Calculated properties

Within rVV10, monoclinic C4H12Ag2N4O8Pt in P21/c (at p = 2 GPa) (remark: doubtful) is found to have a direction-averaged hole mass mh (harmonic mean) of 0.841 m_e.